Computed values

[DFT (r2SCAN)] CuKO₄P (Cmce): phonon contribution to the Helmholtz free energy (T = 50 K) = 78 meV per atom, phonon contribution to the Helmholtz free energy (T = 100 K) = 76 meV per atom, phonon contribution to the Helmholtz free energy (T = 200 K) = 65 meV per atom, phonon contribution to the Helmholtz free energy (T = 298 K) = 47 meV per atom, phonon contribution to the Helmholtz free energy (T = 600 K) = -41 meV per atom, phonon contribution to the Helmholtz free energy (T = 1000 K) = -212 meV per atom
[r²SCAN+rVV10] YPSe2S2 (P-1): phonon contribution to the Helmholtz free energy (T = 50 K) = 40 meV per atom, phonon contribution to the Helmholtz free energy (T = 100 K) = 36 meV per atom, phonon contribution to the Helmholtz free energy (T = 200 K) = 17 meV per atom, phonon contribution to the Helmholtz free energy (T = 298 K) = -11 meV per atom, phonon contribution to the Helmholtz free energy (T = 600 K) = -137 meV per atom, phonon contribution to the Helmholtz free energy (T = 1000 K) = -364 meV per atom